Simulation summary

Task: estimate the OFR2 result for Zr3Nb3Sn2Pb (P-62m).
Answer: density of states within about 0.4 eV of the Fermi energy 0.998 states/eV per atom

Q: What does HSE give for BaSr3Bi2S (I4mm) (remark: doubtful: the cell and its end members may not have kept one structure)?
A: The enthalpy of mixing ΔH_mix from the I4/mmm end members Sr4Bi2S and Ba4Bi2S is -38.49 meV/atom.

Task: estimate the HSE result for Pb_In (site 6 of 6) in In3P2Sb (Cm) (1 in every 18 substituted).
Answer: theoretical E_LUMO − E_HOMO 0.000 eV

Q: What does HSE give for the (10-10) face of Hf6Si2P (P-62m) (film 6.2 angstroms in thickness) (remark: doubtful: it includes the strain energy of another functional's geometry)?
A: The surface formation energy is 2.40 J/m2.